Within HSE06, Tl3PaU2Te6 (C2/m) is found to have a calculated bandgap energy of 0.00 eV.
Within HSE06, Rb2PbZrSe4 (P2/m) is found to have a calculated bandgap energy of 0.98 eV.